{"formula": "heavily doped InSb (F-43m) with 6.25% substitution of In by Mg ([Mg] = 9.0×10²⁰ cm⁻³)", "case": "ordered neutral dopants, r2SCAN+rVV10 lattice parameters of the pristine host, spin-orbit coupling neglected", "xc": "TASK on r²SCAN geometries", "remark": "not checked against measurements", "valence band maximum relative to the Fermi level [eV]": 0.303, "depth of the Fermi level below the CBM [eV]": 0.894}
{"formula": "AlNTi2", "sg": "P63/mmc", "case": "interstitial fluorine (F(i)), energetically preferred site, F with 3 Al and 2 Ti neighbors, referenced to F2 gas", "xc": "RPBE on rescaled r²SCAN geometries", "remark": "not checked against measurements", "solution energy E_sol excluding zero-point energy [eV]": -2.03, "impurity solution energy after r2SCAN zero-point correction [eV]": -2.02}
{"formula": "AlGaSb2", "sg": "P-4m2", "case": "rhodium substitutional on gallium (RhGa), ordered alloy", "xc": "r²SCAN+rVV10 with HSE06 band edges", "remark": "a lower state may be missing", "most positive stable charge state [e]": 1}
{"formula": "pristine Ir(111)", "case": "band of the antisymmetric C-H stretch of CH3 bonded to Al (2 modes per cell) at the reacting site before the step Cl* + AlMe2* → AlMe2Cl (earlier: AlMe2Cl monomer dissociates at its bond to Cl), slab model with a cell area of 1.0 nm²", "xc": "rev-vdW-DF2", "remark": "such values missed their lab check in r2SCAN+rVV10", "intensity-weighted harmonic frequency ΣI_iω_i/ΣI_i [1/cm]": 3016}
{"formula": "clean anatase TiO2(101)", "case": "Cl atom (bonded to Ti) of intact adsorbed TiCl4, coverage 0.86 × 10¹⁴ cm⁻²", "xc": "r²SCAN ΔSCF on r²SCAN+rVV10 geometries", "remark": "its lab check passed, but had no case like this", "EB(Cl 2p3/2) (adsorbate-free surface E_vac = 0, calibrated to one experimental line) [eV]": 203.37}
{"formula": "a free-standing (-111) film of 6 cation layers cut from monoclinic (P21/c) Hf0.5Zr0.5O2", "case": "Hf and Zr in alternate planes, with 2 H2O taken up on each face, doped with 1 Ge for Hf per 44 Å² cell, dopants in the second cation layer at the face with the higher vacuum level before doping", "xc": "PBEsol on r²SCAN+rVV10 geometries", "remark": "not checked against measurements", "E_sol (from rutile GeO2, releasing m-HfO2) [eV per Ge]": 0.883}
{"formula": "amorphous indium-zinc oxide (2:1 In:Zn)", "case": "O atom (bonded to 3 In and 1 Zn; 2.86 Å from the defect) at an O vacancy holding one H (charge -1; as H on metal; the missing O was bonded to 3 In and 1 Zn; nearest metals In at 1.9 Å, In at 2.1 Å, In at 2.6 Å, Zn at 2.7 Å and In at 2.9 Å)", "xc": "HSE06 on r²SCAN geometries", "remark": "such values missed their lab check; a learned potential made the glass; it may ionize in a larger cell; metals trap two of the electrons, and in HSE06 such forms are almost never as stable as charge +1", "oxygen-17 quadrupolar coupling C_Q [MHz]": -1.31}
{"formula": "gas-phase conversion of Ta(CH3)3Cl2 to Ta(NH2NH)(CH3)3Cl via protonolysis by N2H4 with release of HCl", "xc": "CCSD(T)//ωB97X-D3(BJ)", "remark": "the same calculation in ωB97M-V missed its lab check on activation energies; one step's saddle wasn't found in DFT; its basis overbinds saddles with such heavy atoms, so the barrier is probably too low", "ΔHTS (298 K, singlet, step 2 of 2, vs. separated reactants) [kJ mol⁻¹]": -7.6}
{"formula": "diamond cubic Si", "sg": "Fd-3m", "case": "gold-gallium pair (AuSi–GaSi), net magnetization 2 μB (q = 0), 1 μB (q = -1)", "xc": "HSE06", "remark": "the spin is unsure", "ΔQ (0/-1) [amu^½ Å]": 2.40, "ΔR_max between charge states 0 and -1 [Å]": 0.12}
{"formula": "MgO", "sg": "Fm-3m", "case": "Ga on Mg's site next to Na on Mg's site, charge 0, atom: Na with 6 O at 2.20 to 2.22 Å, part of the defect", "xc": "PBEsol ΔSCF on r²SCAN geometries", "remark": "such values missed their lab check, which had only other elements", "Na 1s core-level shift with respect to Na_Mg in the -1 charge state [eV]": 0.44}
{"formula": "aqueous dissociation ([Y(C3H3O4)(H2O)7]^2+ = [Y(C3H2O4)(H2O)5]^+ + 2 H2O + H^+)", "case": "ligand, in any protonation state: malonate", "xc": "ωB97M-V/SMD//B3LYP-D4 with 12 explicit outer waters", "remark": "this method missed its lab check; the method's mean absolute error on like measurements is 1.6 log units", "ionisation constant pKa at 25 °C": 0.9, "ΔG° of reaction at 25 °C [kJ mol⁻¹]": 5.1}
{"formula": "isolated slab with 8 metal-atom layers built from bulk P42/nmc Hf0.5Zr0.5O2 in the (112) orientation", "case": "hkl relative to a 3.6 Å × 3.6 Å × 5.2 Å cell, alternating Hf and Zr cation planes, each surface covered with 3 HCl per 37 Å² cell", "xc": "one-shot HSE06 on r²SCAN+rVV10 orbitals and geometries", "remark": "this method missed its lab check; it may have no barrier to the lower form; sensitive to the arrangement of H; only metastable; the k-mesh can miss a band edge", "bulk-based ionization potential (IP) of the surface with higher E_vac [eV]": 9.73, "IE from the bulk valence band edge (lower-E_vac face) [eV]": 9.58}
{"formula": "extra S atom at the dangling bond of a Si atom bound to three O atoms near the interface of SiO2 on the (0001) and (000-1) faces of 4H-SiC", "case": "d = 4.6 Å into a-SiO2 from interface 1, 4H-SiC(0001) Si face / a-SiO2", "xc": "HISS", "remark": "one site in one model; a lower structure may be missing; the same calculation in HSE06 missed its lab check", "ε(0/-1) − E_VBM, 4H-SiC [eV]": 2.28}
{"formula": "C", "sg": "Fd-3m", "case": "interstitial C, charge -2, Cs symmetry, local vibrational mode: the 2nd highest of 3 found about its light atoms", "xc": "PBEsol at r²SCAN's lattice", "remark": "the structure may be metastable in r2SCAN", "mode frequency (harmonic) [1/cm]": 1574}
{"formula": "RhCp(CO)2 adsorbed on Rh(211) precovered with 11.2 H per nm²", "case": "periodic surface cell of 1.78 square nanometres", "xc": "rev-vdW-DF2", "remark": "this method missed its lab check on clean surfaces; an adsorbate's ring lies on the surface, and has nearly left its metal; a bond is so stretched that an adsorbate may be little more than its pieces; it may split as it lands", "change in adsorbate binding energy from the clean surface (positive = weakened, negative = strengthened) [eV]": 1.12}
{"formula": "4H-CSi", "case": "beryllium-gallium pair (BeSi–GaSi), 4H polytype, charge -1, on the Si site with 4 C at 1.89 to 1.90 Å, atom: Ga with 4 C at 1.98 to 2.06 Å, part of the defect", "xc": "r2SCAN", "remark": "the ground state's spin is unsure", "ground-state q_Bader(Ga) [e]": 1.23}
{"formula": "zinc-blende GeSi", "case": "interstitial gold (Au(i))", "xc": "HSE06", "remark": "a lower state may be missing; a less sure level; unreliable, as a larger cell changes the relaxation energy greatly; this method missed its lab check on levels", "reorganisation energy λ for hole capture by a centre of charge 0 [eV]": 0.16}
{"formula": "reaction Sc(N(CH3)2)3* → Sc(N(CH3)2)2* + N(CH3)2* on Sc/Si-terminated ScSi(010) (axes c < a < b)", "xc": "harmonic transition-state theory on r²SCAN+rVV10//rev-vdW-DF2", "remark": "the same calculation in rev-vdW-DF2 missed its lab check on barriers", "log10 kf(200 °C) in s⁻¹": 2.3, "log10 kf(300 °C) in s⁻¹": 4.2, "log10 kf(400 °C) in s⁻¹": 5.5, "log10 of the site-normalized backward rate constant in s⁻¹ at unit coverages, 300 °C": 10.8, "base-10 logarithm of the reactive sticking coefficient at 300 °C": 0.0}
{"formula": "In2O3(111) (bixbyite, Ia-3, fluorinated surface, 3.4 F/nm²)", "case": "ligand transfer F* + Ga(NMe2)3 → NMe2* + GaF(NMe2)2, which hands NMe2 to a top In atom (originally bonded to 3 O and 3 F), in-plane supercell area: 1.78 nm2", "xc": "rev-vdW-DF2//r²SCAN+rVV10", "remark": "r2SCAN+rVV10 missed its lab check on barriers; a higher saddle may lie on the way; its electronic state is in doubt; the product has a lower form; the reagent may bind far more strongly at the surface's O", "maximum energy climb along the path through desorption, from any state to a later one [eV]": 3.46}
{"formula": "reaction Pt(CH2CHCH2)2* → Pt(CH2CHCH2)* + CH2CHCH2* on Si-terminated PtSi(011) (axes b < a < c) precovered with 15.8 Si per nm²", "case": "periodic surface cell of 1.58 square nanometres", "xc": "r²SCAN+rVV10//rev-vdW-DF2", "remark": "the same calculation in rev-vdW-DF2 missed its lab check on clean surfaces' barriers; the surface itself rearranges; the barrier may be far too high, as the path may not begin at the reactant's lowest pose; the search may have missed a lower arrangement of the layer", "activation energy (Ea) relative to the adsorbed reactant state [eV]": 0.89}
{"formula": "near-interfacial V_In defect with one H atom added, a-HfO2 on a-In2O3", "case": "at a depth of 0.8 Å in amorphous In2O3 from interface 1", "xc": "HISS", "remark": "one site in one model; shallow levels aren't counted; includes a wider rearrangement of the stack", "most stable defect charge state with the Fermi energy at the amorphous In2O3 valence-band edge [e]": 3, "equilibrium charge state at EF = EC in a-In2O3 [e]": -2}
{"formula": "NV", "sg": "P-6m2", "case": "calcium substitutional on vanadium (Ca(V))", "xc": "r2SCAN", "remark": "a structure wasn't relaxed in its final electronic state", "partial charge on calcium from Bader analysis [e]": 1.23, "local magnetic moment on Ca [Bohr magnetons]": 0.06, "relaxation volume ΔV_rel [Å^3]": 9.4, "d_min(Ca-N) [Å]": 2.20, "d_min(Ca-V) [Å]": 2.66}
{"formula": "decomposition of surface-bound CH3CH2OH to surface-bound CH3CH2O and H on Ru(0001) with 2.0 coadsorbed CH2CHCHCH2 per nm²", "case": "periodic surface cell of 1.02 square nanometres", "xc": "rev-vdW-DF2", "remark": "this method missed its lab check on clean surfaces' barriers; any barrier to entering the layer is left out", "saddle-point energy with respect to the gaseous reactant [eV]": -0.10}
{"formula": "bare p(2x2) Ge(100) slab with buckled Ge–Ge dimers", "case": "band of the symmetric N-C stretch of CH3 bonded to N (the higher in wavenumber of 2 such; 3 modes per cell) at the reacting site after the step Hf(NMe2)4 → Hf(NMe2)3* + NMe2*, slab model with a cell area of 1.3 nm²", "xc": "r²SCAN+rVV10", "remark": "the product may have lower forms", "average length of the stretching bonds [Å]": 1.450, "Cartesian interatomic force constant along the bond [eV/Å²]": 20.0, "assigned motion's contribution to the vibrational band [%]": 75}
{"formula": "diffusion of the interstitial O along the Σ7 (321)[-111] symmetric tilt grain boundary in CsCl-type RuAl", "xc": "r2SCAN", "remark": "not checked against measurements", "ΔE_seg (reference: same defect in bulk RuAl, negative = segregation favored) [eV]": -1.00}
{"formula": "amorphous phase of In-Ga-Zn-O with 2:3:1 cation stoichiometry", "case": "O atom (neighbours Ga at 1.86 Å (which has 4 O), Ga at 1.91 Å (4 O), In at 2.10 Å (5 O); 1.48 Å from the defect) at an O vacancy (charge +2; the missing O was bonded to 1 In and 2 Ga; nearest metals Ga at 1.9 Å, In at 2.0 Å, Ga at 2.2 Å, In at 2.9 Å and Ga at 3.6 Å), smeared by 1 eV, energy axis anchored to the peak position measured for ZnO", "xc": "LAK with a full core hole on r²SCAN geometries", "remark": "not checked against measurements; a learned potential made the glass; includes a lasting rearrangement of the glass", "cross section at the 1st of 4 maxima in the O K-edge NEXAFS spectrum [Mb]": 0.96, "O K-edge XANES peak height (absolute cross section, 2nd of 4 peaks) [Mb]": 1.02, "photoabsorption cross-section σ at the 3rd of 4 O K-edge peaks [Mb]": 0.56, "O K-edge absorption cross section at the 4th of 4 peaks [Mb]": 0.39}
{"formula": "bare a-InGaZnO4", "case": "etch step COF2(g) → COF (on 1 Ga and 1 O) + F (on 2 Zn), with the surface's O-Ga and In-O formed (COF2 breaking its C-F bond), lateral cell size: 1.16 nm²", "xc": "HSE06-D3(BJ)//r²SCAN+rVV10", "remark": "not checked against measurements; a higher saddle may lie on the way; one patch of a glass that a learned potential made; the path starts from an adduct; the saddle covers only a later part of the step; the saddle covers only part of the step", "activation energy of the reverse reaction [eV]": 0.71}
{"formula": "amorphous phase of In-Ga-Zn-O with 5:1:6 cation stoichiometry", "case": "O atom (bonded to 2 In and 2 Zn; to 2 In and 1 Zn without the defect; 3.92 Å from the defect) at an O vacancy holding one H (charge -1; as H on metal; the missing O was bonded to 3 In and 1 Ga; nearest metals In at 2.2 Å, In at 2.6 Å, Ga at 2.7 Å, In at 2.8 Å and In at 3.3 Å)", "xc": "LAK on r²SCAN geometries", "remark": "such values missed their lab check; a learned potential made the glass; it may ionize in a larger cell; metals trap two of the electrons, and in HSE06 such forms are almost never as stable as charge +1", "oxygen-17 quadrupolar coupling C_Q [MHz]": 2.49}
{"formula": "the reaction Ti(N(CH3)2)4* → Ti(CH3NCH2)(N(CH3)2)3* + H* on Si-terminated C54-TiSi2(111) precovered with 7.7 CH3 per nm²", "case": "1.82 nm² cell", "xc": "harmonic transition-state theory on optB88-vdW//rev-vdW-DF2", "remark": "the same calculation in rev-vdW-DF2 missed its lab check on clean surfaces' barriers; the surface itself rearranges; may be too fast, as any rise to the separated fragments isn't counted", "log10 kf(200 °C) in s⁻¹": -5.6, "log10 kf(300 °C) in s⁻¹": -2.6, "log10 kf(400 °C) in s⁻¹": -0.4, "log₁₀ of the reaction probability per gas-surface collision at 300 °C, without blocking by the layer": -14.5}
{"formula": "gas-phase abstraction Ti(CH3CH(CH3)O)4 + CH3 → Ti(CH3CH(CH3)O)3(CH3C(CH3)O) + CH4", "xc": "r²SCAN-D4//ωB97X-D3(BJ)", "remark": "the same calculation in ωB97M-V missed its lab check on activation energies", "doublet TS enthalpy relative to isolated reactants (T = 298 K) [kJ mol⁻¹]": 8.1}
{"formula": "gas-phase dissociative electron attachment e⁻ + ZnMe(iBu) → Zn(iBu) + CH3⁻", "xc": "CCSD(T)//ωB97X-D3(BJ)", "remark": "not checked against measurements", "reaction threshold energy from thermochemistry at 0 K [eV]": 3.11}
{"formula": "wurtzite Al0.67Sc0.33N with Hf on 8.33% of the cation sites and C on 8.33% of the anion sites", "case": "zero stress, single Al28Sc16Hf4C4N44 SQS, monodomain state", "xc": "PBEsol", "remark": "not checked against measurements", "e33 [C/m2]": 3.36, "e31 [C/m2]": -0.84, "e15 [C/m2]": -0.17, "effective piezoelectric stress coefficient e31,f of a clamped film [C/m2]": -3.70}